DFT results

In2Ga (Fmmm), (010) surface, 9.5 Å film / PW91 (remark: doubtful) / density of states within about 0.2 eV of the Fermi level 0.446 states/eV per atom
Al₂AgCo (P4/mmm) / DFT (PBEsol) / density of states within about 0.2 eV of the Fermi level 0.331 states/eV per atom / mean Fermi velocity 5.896 10⁵ m/s / spin polarisation near the Fermi level 3.46 % / largest spin moment on one atom 0.546 μB
Bi₂Ca(001) slab (Cmcm), thickness t = 9.1 Å / revPBE+D3(BJ) (remark: doubtful) / density of states within about 0.2 eV of the Fermi level 0.450 states/eV per atom
Mn2Cu3 (C2/m), (100) surface, 3.7 Å film / DFT (PBE) / density of states within about 0.2 eV of the Fermi level 0.673 states/eV per atom / spin polarisation near the Fermi level -56.88 % / largest spin moment on one atom 4.095 μB
Cu₂Co, thin film exposing the (0001) face, ~13 Å thick ({111} of the parent cubic lattice), outermost Cu replaced by Ag / DFT (PBE) / density of states within about 0.2 eV of the Fermi level 0.857 states/eV per atom / spin polarisation near the Fermi level -63.81 % / largest spin moment on one atom 1.756 μB
SrNiO2 (Cmcm) / DFT (PBEsol) / density of states within about 0.2 eV of the Fermi level 0.413 states/eV per atom / spin polarisation near the Fermi level -35.38 % / largest spin moment on one atom 0.314 μB
MgHgS₂ (P4/mmm) / DFT (PBEsol) / density of states within about 0.2 eV of the Fermi level 0.223 states/eV per atom / mean Fermi velocity 5.895 10⁵ m/s
PdPtGeSi(010) slab (Pmc2₁), thickness t = 12.2 Å / vdW-DF-C09 / density of states within about 0.2 eV of the Fermi level 0.383 states/eV per atom
TiZrHfN₃(010) slab (Imm2), thickness t = 6.7 Å / DFT (PBE) / density of states within about 0.2 eV of the Fermi level 0.333 states/eV per atom
VHfTe₄ (P2/m), two-dimensional (2D) nanosheet, 2-layer stack / DFT (PBE) / density of states within about 0.2 eV of the Fermi level 0.494 states/eV per atom / spin polarisation near the Fermi level 54.25 % / largest spin moment on one atom 1.449 μB
Nb₂Ta₂CN₃(010) slab (C2/m), thickness t = 4.5 Å / r2SCAN meta-GGA / density of states within about 0.2 eV of the Fermi level 0.574 states/eV per atom
PtCoAl (I4mm), (100) surface, 4.1 Å film / DFT (PBEsol) / density of states within about 0.2 eV of the Fermi level 0.954 states/eV per atom / spin polarisation near the Fermi level -54.54 % / largest spin moment on one atom 1.810 μB
GaNi₂Sb(100) slab (Pmn2₁), thickness t = 7.3 Å / DFT-LDA / density of states within about 0.2 eV of the Fermi level 0.727 states/eV per atom
D019 SnTi₃(0001) slab (P6₃/mmc), thickness t = 4.7 Å / PW91 / density of states within about 0.2 eV of the Fermi level 1.988 states/eV per atom
HfZrN2 (P4/mmm), (110) surface, 4.6 Å film / DFT-LDA / density of states within about 0.2 eV of the Fermi level 0.477 states/eV per atom
TaVN (P4/nmm), (100) surface, 7.6 Å film / DFT (PBEsol) / density of states within about 0.2 eV of the Fermi level 0.749 states/eV per atom
PbZn (Pm-3m) / DFT (PBE) / density of states within about 0.2 eV of the Fermi level 0.480 states/eV per atom / mean Fermi velocity 11.99 10⁵ m/s
epsilon-Ag3Sn (Pmmn), (100) surface, 4.8 Å film / DFT (PBEsol) / density of states within about 0.2 eV of the Fermi level 0.466 states/eV per atom
IrRu(11-20) slab (R-3m), thickness t = 5.4 Å / DFT (PBEsol) / density of states within about 0.2 eV of the Fermi level 1.178 states/eV per atom
AuGa2, (111) film, about 7 Å thick, with In for the outermost Ga / DFT (PBE) / density of states within about 0.2 eV of the Fermi level 0.417 states/eV per atom
L10 ZnPt (P4/mmm) / DFT (PBE) / density of states within about 0.2 eV of the Fermi level 0.228 states/eV per atom / mean Fermi velocity 11.00 10⁵ m/s
LaSbTe(100) slab (P4/nmm), thickness t = 6.6 Å / DFT (PBEsol) (remark: doubtful) / density of states within about 0.2 eV of the Fermi level 0.829 states/eV per atom
NiO(001) slab (Fm-3m), thickness t = 6.1 Å / DFT (PBEsol) (remark: not the ground state) / density of states within about 0.2 eV of the Fermi level 0.846 states/eV per atom
3R-TaS2 (R3m), sheet, 3 layers / DFT (PBE) / density of states within about 0.2 eV of the Fermi level 0.726 states/eV per atom